formula	space group	system	method	remark	result
Zn2SnSiN4	Pmn2_1	(010) slab, slab: large	learned potential, on a structure that it relaxed and DFT didn't	-	ΔE_O* (MLFF energy and relaxation, not DFT-relaxed) 2.60 eV; ΔE_S* (MLFF energy and relaxation, not DFT-relaxed) 0.14 eV; adsorption energy of O relative to that of S from a machine-learned potential, on a structure relaxed with that potential rather than DFT 2.46 eV
Sr6HfO8	Fm-3m	-	r²SCAN	-	mass density 5.31 g/cm3; formation energy ΔE_cp relative to the most competing phases 24 meV per atom; crystal binding energy relative to isolated atoms 5.83 eV per atom
Ba24AuIn16P31	P1	-	HSEsol	-	net magnetization 0.00 μB/atom
Ca4Cd5O8(OH)F	P-3m1	-	HSE06+D3	-	calculated electronic band gap 2.58 eV
chalcopyrite ZnSnN2	I-42d	-	the study of doping limits (r²SCAN+rVV10, against HSE06's band edges)	-	Fermi-level limit for hole doping, measured upward from the top of the valence band 0.87 eV; n-type dopability limit below the conduction-band minimum (CBM) -1.14 eV
Sc2MgCu2	P4/mbm	(310) slab	r²SCAN	-	γ_surf 1.42 J/m^2
Ta2NbW6Os	P4/mmm	(001) slab	r²SCAN	-	vacuum work function 3.69 eV
Ta2FeOsAl2	Cmcm	-	r²SCAN	-	net magnetization 0.00 μB/atom
La6Ac2O10NF	Pm	-	r²SCAN	-	formation enthalpy -3.50 eV per atom
CaGeWO6	Pna2_1	(100) slab	r²SCAN	-	γ_surf 1.05 J/m^2
BeSiO3	Ibam	-	HSE06	-	volume per atom 10.6 Å³ per atom
HfTi2N3	Cmcm	(001) slab	r²SCAN	-	vacuum work function 2.47 eV
Cs2AgAlF6	Fm-3m	-	HSE06	-	calculated minimum direct band gap 5.68 eV; calculated electronic band gap E_g with SOC included 5.60 eV; mass density 5.04 g/cm3; formation energy ΔE_cp relative to the most competing phases -18 meV per atom
Cs3SbS4	Pnma	-	r²SCAN+rVV10	-	net magnetization 0.00 μB/atom
ZnInAsTe	Cc	(11-1) slab	r²SCAN+rVV10	-	γ_surf 0.66 J/m^2
Sr2YS3	P6_3/mmc	-	r²SCAN+rVV10	-	mass density 4.02 g/cm3; formation energy ΔE_cp relative to the most competing phases 70 meV per atom; crystal binding energy relative to isolated atoms 5.27 eV per atom
SO2	Aea2	-	r²SCAN+rVV10	-	modulus of elasticity in shear 6 GPa; elastic modulus (E) 16 GPa
Na6HgTe3	I4/mmm	-	r²SCAN+rVV10	-	formation enthalpy -0.96 eV per atom
MgNi2Ga	Fm-3m	-	r²SCAN	-	formation enthalpy -0.30 eV per atom
TlGa7Br8Cl8	P1	-	rev-vdW-DF2	-	formation enthalpy -0.91 eV per atom
RhV7S14	P-3	(0001) slab	r²SCAN	-	molecular H2 adsorption energy (DFT, r2SCAN) -0.41 eV
SrNd2Ga2O7	P2_1/c	(011) slab	r²SCAN	-	γ_surf 0.99 J/m^2
AuHf2(PO4)3	C2	-	HSE06	-	calculated electronic band gap 4.81 eV
RbY2ZrO2N2	R-3m	-	r²SCAN+rVV10	-	formation enthalpy -2.50 eV per atom
Ca4SnSe2S3	R-3m	(0001) slab	r²SCAN	may be polar	γ_surf 1.62 J/m^2
CdGa2SiP4	I-42m	-	G₀W₀@r²SCAN	-	calculated difference between the direct and fundamental G0W0 band gaps without excitonic effects 0.01 eV
ScTaN2	P6_3/mmc	(0001) slab	r²SCAN	-	γ_surf 3.19 J/m^2
GaZr4P2Te4	P2/m	(001) slab	r²SCAN	-	vacuum work function 4.22 eV
V3O	P4_2/mnm	-	r²SCAN	-	volume per atom 11.6 Å³ per atom
LaBi2SbS6	P2_1/m	-	r²SCAN+rVV10	-	volume per atom 26.0 Å³ per atom
Y4RhPd15	P4/mmm	-	r²SCAN	-	mass density 10.23 g/cm3; formation energy ΔE_cp relative to the most competing phases 43 meV per atom; crystal binding energy relative to isolated atoms 4.84 eV per atom; total density of states (TDOS) at E_F 0.62 per eV per atom
CoVO4	Imma	-	r²SCAN+U	-	net magnetization 0.00 μB/atom